DFT results

compound  space group  case  theory  result
Ba4HfTi3O12  R3m  temperature: 300, doping: 20  r2SCAN with spin-orbit coupling  inertial (conductivity) effective mass at room temperature with 10²⁰ electrons/cm³ 1.35 mₑ; doping-optimized n-type power factor at room temperature for a 10 fs scattering time 22.8 μW/(cm K²); (S²σ)_max for electron doping along the highest-PF axis (CRTA, τ = 10 fs, T = 300 K) 23.4 μW/(cm K²); hole conductivity effective mass m*_c (p = 10²⁰ cm⁻³, T = 300 K) 2.10 mₑ; maximum p-type power factor at room temperature (τ = 10 fs) 34.6 μW/(cm K²); peak thermoelectric power factor (PF) for holes along the most favourable axis at room temperature with a constant relaxation time of 10 fs 34.6 μW/(cm K²)
SrCaSi  Pnma  temperature: 300, doping: 20  DFT-r2SCAN  inertial (conductivity) effective mass at room temperature with 10²⁰ electrons/cm³ 0.36 mₑ; n-type Fermi surface complexity factor N_v*K* at 10²⁰ cm⁻³ and 300 K 1.1; (S²σ)_max for electron doping along the highest-PF axis (CRTA, τ = 10 fs, T = 300 K) 6.6 μW/(cm K²); hole conductivity effective mass m*_c (p = 10²⁰ cm⁻³, T = 300 K) 0.87 mₑ; complexity factor (p-type, 10²⁰ carriers/cm³, 300 K) 3.3; peak thermoelectric power factor (PF) for holes along the most favourable axis at room temperature with a constant relaxation time of 10 fs 20.1 μW/(cm K²)
Ag2BaGeS4  I-42m, tetragonal  temperature: 300, doping: 20  DFT-r2SCAN  inertial (conductivity) effective mass at room temperature with 10²⁰ electrons/cm³ 0.30 mₑ; n-type Fermi surface complexity factor N_v*K* at 10²⁰ cm⁻³ and 300 K 0.8; (S²σ)_max for electron doping along the highest-PF axis (CRTA, τ = 10 fs, T = 300 K) 2.4 μW/(cm K²); hole conductivity effective mass m*_c (p = 10²⁰ cm⁻³, T = 300 K) 0.62 mₑ; complexity factor (p-type, 10²⁰ carriers/cm³, 300 K) 0.9; peak thermoelectric power factor (PF) for holes along the most favourable axis at room temperature with a constant relaxation time of 10 fs 3.8 μW/(cm K²)
Sr3AsCl3  Pm-3m, cubic  temperature: 300, doping: 20  r2SCAN with spin-orbit coupling  inertial (conductivity) effective mass at room temperature with 10²⁰ electrons/cm³ 0.52 mₑ; doping-optimized n-type power factor at room temperature for a 10 fs scattering time 11.5 μW/(cm K²); (S²σ)_max for electron doping along the highest-PF axis (CRTA, τ = 10 fs, T = 300 K) 11.5 μW/(cm K²); hole conductivity effective mass m*_c (p = 10²⁰ cm⁻³, T = 300 K) 0.60 mₑ; maximum p-type power factor at room temperature (τ = 10 fs) 5.5 μW/(cm K²); peak thermoelectric power factor (PF) for holes along the most favourable axis at room temperature with a constant relaxation time of 10 fs 5.5 μW/(cm K²)
K2AuAlAs2  P42/m, tetragonal  temperature: 300, doping: 20  r2SCAN with spin-orbit coupling  inertial (conductivity) effective mass at room temperature with 10²⁰ electrons/cm³ 0.95 mₑ; doping-optimized n-type power factor at room temperature for a 10 fs scattering time 19.3 μW/(cm K²); (S²σ)_max for electron doping along the highest-PF axis (CRTA, τ = 10 fs, T = 300 K) 20.6 μW/(cm K²); hole conductivity effective mass m*_c (p = 10²⁰ cm⁻³, T = 300 K) 1.21 mₑ; maximum p-type power factor at room temperature (τ = 10 fs) 5.9 μW/(cm K²); peak thermoelectric power factor (PF) for holes along the most favourable axis at room temperature with a constant relaxation time of 10 fs 11.9 μW/(cm K²)
Na2GeB3  R-3m, rhombohedral  temperature: 300, doping: 20  r2SCAN with spin-orbit coupling  inertial (conductivity) effective mass at room temperature with 10²⁰ electrons/cm³ 0.61 mₑ; doping-optimized n-type power factor at room temperature for a 10 fs scattering time 15.4 μW/(cm K²); (S²σ)_max for electron doping along the highest-PF axis (CRTA, τ = 10 fs, T = 300 K) 20.2 μW/(cm K²); hole conductivity effective mass m*_c (p = 10²⁰ cm⁻³, T = 300 K) 0.82 mₑ; maximum p-type power factor at room temperature (τ = 10 fs) 26.8 μW/(cm K²); peak thermoelectric power factor (PF) for holes along the most favourable axis at room temperature with a constant relaxation time of 10 fs 27.2 μW/(cm K²)
RbCd4As3  P4/mmm, tetragonal  temperature: 300, doping: 20  r2SCAN with spin-orbit coupling  inertial (conductivity) effective mass at room temperature with 10²⁰ electrons/cm³ 0.23 mₑ; doping-optimized n-type power factor at room temperature for a 10 fs scattering time 1.0 μW/(cm K²); (S²σ)_max for electron doping along the highest-PF axis (CRTA, τ = 10 fs, T = 300 K) 11.3 μW/(cm K²); hole conductivity effective mass m*_c (p = 10²⁰ cm⁻³, T = 300 K) 0.87 mₑ; maximum p-type power factor at room temperature (τ = 10 fs) 3.2 μW/(cm K²); peak thermoelectric power factor (PF) for holes along the most favourable axis at room temperature with a constant relaxation time of 10 fs 8.8 μW/(cm K²)
FeSi-type osmium monosilicide  P213, cubic  temperature: 300, doping: 20  DFT-r2SCAN  inertial (conductivity) effective mass at room temperature with 10²⁰ electrons/cm³ 1.74 mₑ; n-type Fermi surface complexity factor N_v*K* at 10²⁰ cm⁻³ and 300 K 11.7; (S²σ)_max for electron doping along the highest-PF axis (CRTA, τ = 10 fs, T = 300 K) 55.5 μW/(cm K²); hole conductivity effective mass m*_c (p = 10²⁰ cm⁻³, T = 300 K) 1.09 mₑ; complexity factor (p-type, 10²⁰ carriers/cm³, 300 K) 5.8; peak thermoelectric power factor (PF) for holes along the most favourable axis at room temperature with a constant relaxation time of 10 fs 24.2 μW/(cm K²)